Calculated properties

* YScRhPt(110) surface [P4mm], 9.4 Å thick film: HSE12s computed electronic band gap 0.0 eV
* CoNiAl12 [P-1]: vdW-DF3-opt2 computed electronic band gap 0.0 eV
* Hf2Zr4FeSn2 [Amm2]: DFT-HSE06 computed electronic band gap 0.0 eV
* ordered YAs0.5Sb0.5, (11-20)-oriented film, approximately 8 Å thick, indexed in the ordered unit cell, with La on the outermost Y sites: DFT-HSE06 computed electronic band gap 0.0 eV